Calculated properties

Formula	Space group	System	Theory	Result
PdPtCd₄MgZn	Fmm2, orthorhombic	-	PBE	density of states within about 0.4 eV of the Fermi energy 0.366 states/eV per atom; alloy formation enthalpy from the Pmm2 parent compounds PdPtCd₄Zn₂ and PdPtCd₄Mg₂ -2.753 meV/atom
Ba₂SrTi₃O₉	P4mm, tetragonal	neutral missing O atom (site 6 of 6), pure-element reservoirs, 30-atom supercell	MACE-MPA-0 (machine-learned potential)	formation energy E_f 4.9 eV